TiAl3 [No. 139], iron substitutional on aluminum (site 2 of 5), x_Fe = 8.33% by TM => density of states within about 0.4 eV of the Fermi energy 0.486 states/eV per atom, spin polarization ratio near the Fermi energy -4.07 %, total spin magnetic moment of the cell 1.836 Bohr magnetons, largest local spin magnetic moment μ_spin 2.090 Bohr magnetons
LaPtGe3 [No. 10], aluminum substitutional on germanium (site 2 of 3), x_Al = 16.7% by LDA => density of states within about 0.4 eV of the Fermi energy 0.416 states/eV per atom
Hf6Fe5Co [Immm] by WC => density of states within about 0.4 eV of the Fermi energy 0.601 states/eV per atom, spin polarization ratio near the Fermi energy 25.97 %, largest local spin magnetic moment μ_spin 0.634 Bohr magnetons
TaCoAl2 [No. 123], neutral aluminum-on-cobalt antisite, supercell size: 32 atoms by PBEsol => density of states within about 0.4 eV of the Fermi energy 0.441 states/eV per atom, spin polarization ratio near the Fermi energy 1.47 %, total spin magnetic moment of the cell 0.821 Bohr magnetons, largest local spin magnetic moment μ_spin 0.208 Bohr magnetons
D03-ordered Fe3Al, gallium substitutional on iron (next to 8 Fe), x_Ga = 8.33% by PBEsol => density of states within about 0.4 eV of the Fermi energy 1.103 states/eV per atom, spin polarization ratio near the Fermi energy -29.20 %, total spin magnetic moment of the cell 19.6 Bohr magnetons, largest local spin magnetic moment μ_spin 2.477 Bohr magnetons
Ti4Co7Ge6 [No. 229], tantalum substitutional on titanium, 1/8 substitution by HSE06 => density of states within about 0.4 eV of the Fermi energy 0.536 states/eV per atom
Nb3WSi2C6 [P3m1], Hf substituting for Nb (site 1 of 3), 1 in 9 by r²SCAN (remark: doubtful: the average over energy may be far from the value at the Fermi level itself, and can even change the other way) => density of states within about 0.4 eV of the Fermi energy 0.391 states/eV per atom
Y7Co2Te2 [No. 44], selenium substitutional on tellurium (8-fold site), 1/6 substitution by PBEsol => density of states within about 0.4 eV of the Fermi energy 0.900 states/eV per atom
MgZrGa2 [P4/mmm], neutral N interstitial, 32-atom cell by r²SCAN+SOC => density of states within about 0.4 eV of the Fermi energy 0.320 states/eV per atom
NbCo [No. 62] by TASK => density of states within about 0.4 eV of the Fermi energy 0.671 states/eV per atom
cubic Laves phase PuPt2, gold substitutional on platinum, 1/16 substitution by PBEsol => density of states within about 0.4 eV of the Fermi energy 2.199 states/eV per atom, spin polarization ratio near the Fermi energy 81.50 %, total spin magnetic moment of the cell 41.83 Bohr magnetons, largest local spin magnetic moment μ_spin 4.987 Bohr magnetons
AuCu2Sn3 [No. 164] by SG4 => density of states within about 0.4 eV of the Fermi energy 0.327 states/eV per atom